Calculated properties

gaseous RuF2 (name: ruthenium difluoride) was studied in G0W0@ωB97X-D3(BJ)//ωB97X-D3(BJ) (remark: not checked against measurements), where its binding energy of occupied level 7 (counted from the highest, with levels of like energy grouped) equals 14.0 eV, its binding energy of occupied level 8 (counted from the highest, with levels of like energy grouped) equals 14.3 eV, its binding energy of occupied level 9 (counted from the highest, with levels of like energy grouped) equals 14.5 eV, its binding energy of occupied level 10 (counted from the highest, with levels of like energy grouped) equals 15.8 eV, its binding energy of occupied level 11 (counted from the highest, with levels of like energy grouped) equals 15.9 eV and its binding energy of occupied level 12 (counted from the highest, with levels of like energy grouped) equals 16.9 eV.

gaseous Hf(NMe2)2(OH)2 (name: bis(dimethylamido)dihydroxohafnium) was studied in G0W0@ωB97X-D3(BJ)//ωB97X-D3(BJ) (remark: not checked against measurements), where its binding energy of occupied level 7 (counted from the highest, with levels of like energy grouped) equals 12.1 eV, its binding energy of occupied level 8 (counted from the highest, with levels of like energy grouped) equals 12.8 eV, its binding energy of occupied level 9 (counted from the highest, with levels of like energy grouped) equals 13.6 eV, its binding energy of occupied level 10 (counted from the highest, with levels of like energy grouped) equals 14.8 eV, its binding energy of occupied level 11 (counted from the highest, with levels of like energy grouped) equals 15.2 eV and its binding energy of occupied level 12 (counted from the highest, with levels of like energy grouped) equals 15.5 eV.

Within G0W0@ωB97X-D3(BJ)//ωB97X-D3(BJ), gaseous Hf(MeCp)2(OMe) (name: methoxobis(methylcyclopentadienyl)hafnium) (remark: not checked against measurements) is found to have a binding energy of occupied level 7 (counted from the highest, with levels of like energy grouped) of 10.2 eV, a binding energy of occupied level 8 (counted from the highest, with levels of like energy grouped) of 12.2 eV, a binding energy of occupied level 9 (counted from the highest, with levels of like energy grouped) of 12.3 eV, a binding energy of occupied level 10 (counted from the highest, with levels of like energy grouped) of 12.6 eV, a binding energy of occupied level 11 (counted from the highest, with levels of like energy grouped) of 13.2 eV and a binding energy of occupied level 12 (counted from the highest, with levels of like energy grouped) of 13.5 eV.

Within G0W0@ωB97X-D3(BJ)//ωB97X-D3(BJ), gaseous TiCl3(O2CH) (name: trichloro(formato)titanium) (remark: not checked against measurements) is found to have a binding energy of occupied level 7 (counted from the highest, with levels of like energy grouped) of 13.1 eV, a binding energy of occupied level 8 (counted from the highest, with levels of like energy grouped) of 13.4 eV, a binding energy of occupied level 9 (counted from the highest, with levels of like energy grouped) of 13.5 eV, a binding energy of occupied level 10 (counted from the highest, with levels of like energy grouped) of 14.0 eV, a binding energy of occupied level 11 (counted from the highest, with levels of like energy grouped) of 16.7 eV and a binding energy of occupied level 12 (counted from the highest, with levels of like energy grouped) of 17.5 eV.

gaseous WCpH2 (name: (cyclopentadienyl)dihydridotungsten) was studied in G0W0@ωB97X-D3(BJ)//ωB97X-D3(BJ) (remark: not checked against measurements; a ground state's spin is unsure), where its binding energy of occupied level 7 (counted from the highest, with levels of like energy grouped) equals 10.3 eV, its binding energy of occupied level 8 (counted from the highest, with levels of like energy grouped) equals 10.6 eV, its binding energy of occupied level 9 (counted from the highest, with levels of like energy grouped) equals 10.8 eV, its binding energy of occupied level 10 (counted from the highest, with levels of like energy grouped) equals 11.1 eV, its binding energy of occupied level 11 (counted from the highest, with levels of like energy grouped) equals 14.0 eV and its binding energy of occupied level 12 (counted from the highest, with levels of like energy grouped) equals 14.3 eV.

Within G0W0@ωB97X-D3(BJ)//ωB97X-D3(BJ), gaseous InH2(PH3) (name: dihydrido(phosphine)indium) (remark: not checked against measurements) is found to have a binding energy of occupied level 7 (counted from the highest, with levels of like energy grouped) of 14.2 eV, a binding energy of occupied level 8 (counted from the highest, with levels of like energy grouped) of 14.9 eV, a binding energy of occupied level 9 (counted from the highest, with levels of like energy grouped) of 22.1 eV and a binding energy of occupied level 10 (counted from the highest, with levels of like energy grouped) of 23.6 eV.

Within G0W0@ωB97X-D3(BJ)//ωB97X-D3(BJ), gaseous BH3(SMe2) (name: (dimethyl sulfide)trihydridoboron) is found to have a binding energy of occupied level 7 (counted from the highest, with levels of like energy grouped) of 15.4 eV, a binding energy of occupied level 8 (counted from the highest, with levels of like energy grouped) of 15.7 eV, a binding energy of occupied level 9 (counted from the highest, with levels of like energy grouped) of 16.2 eV and a binding energy of occupied level 10 (counted from the highest, with levels of like energy grouped) of 17.2 eV.

gaseous Zr(NH2)(NMe2)2 (name: amidobis(dimethylamido)zirconium) was studied in G0W0@ωB97X-D3(BJ)//ωB97X-D3(BJ) (remark: not checked against measurements), where its binding energy of occupied level 7 (counted from the highest, with levels of like energy grouped) equals 12.9 eV, its binding energy of occupied level 8 (counted from the highest, with levels of like energy grouped) equals 13.2 eV, its binding energy of occupied level 9 (counted from the highest, with levels of like energy grouped) equals 13.8 eV, its binding energy of occupied level 10 (counted from the highest, with levels of like energy grouped) equals 15.0 eV, its binding energy of occupied level 11 (counted from the highest, with levels of like energy grouped) equals 15.3 eV and its binding energy of occupied level 12 (counted from the highest, with levels of like energy grouped) equals 15.3 eV.

Within G0W0@ωB97X-D3(BJ)//ωB97X-D3(BJ), gaseous GeCl2(SMe2) (name: dichloro(dimethyl sulfide)germanium) is found to have a binding energy of occupied level 7 (counted from the highest, with levels of like energy grouped) of 13.0 eV, a binding energy of occupied level 8 (counted from the highest, with levels of like energy grouped) of 13.9 eV, a binding energy of occupied level 9 (counted from the highest, with levels of like energy grouped) of 15.3 eV, a binding energy of occupied level 10 (counted from the highest, with levels of like energy grouped) of 15.7 eV, a binding energy of occupied level 11 (counted from the highest, with levels of like energy grouped) of 15.9 eV and a binding energy of occupied level 12 (counted from the highest, with levels of like energy grouped) of 16.3 eV.

gaseous TaI5 (name: tantalum pentaiodide) was studied in G0W0@ωB97X-D3(BJ)//ωB97X-D3(BJ) (remark: not checked against measurements), where its binding energy of occupied level 7 (counted from the highest, with levels of like energy grouped) equals 11.7 eV, its binding energy of occupied level 8 (counted from the highest, with levels of like energy grouped) equals 11.8 eV, its binding energy of occupied level 9 (counted from the highest, with levels of like energy grouped) equals 13.0 eV, its binding energy of occupied level 10 (counted from the highest, with levels of like energy grouped) equals 20.9 eV and its binding energy of occupied level 11 (counted from the highest, with levels of like energy grouped) equals 21.7 eV.

gaseous Mo(iPrCp)2H2 (name: dihydridobis(isopropylcyclopentadienyl)molybdenum) was studied in G0W0@ωB97X-D3(BJ)//ωB97X-D3(BJ) (remark: not checked against measurements), where its binding energy of occupied level 7 (counted from the highest, with levels of like energy grouped) equals 9.6 eV, its binding energy of occupied level 8 (counted from the highest, with levels of like energy grouped) equals 11.7 eV, its binding energy of occupied level 9 (counted from the highest, with levels of like energy grouped) equals 11.8 eV, its binding energy of occupied level 10 (counted from the highest, with levels of like energy grouped) equals 12.0 eV, its binding energy of occupied level 11 (counted from the highest, with levels of like energy grouped) equals 12.4 eV and its binding energy of occupied level 12 (counted from the highest, with levels of like energy grouped) equals 13.0 eV.

Within G0W0@ωB97X-D3(BJ)//ωB97X-D3(BJ), gaseous IrMe (name: methyliridium) (remark: not checked against measurements) is found to have a binding energy of occupied level 7 (counted from the highest, with levels of like energy grouped) of 12.1 eV, a binding energy of occupied level 8 (counted from the highest, with levels of like energy grouped) of 14.4 eV and a binding energy of occupied level 9 (counted from the highest, with levels of like energy grouped) of 22.1 eV.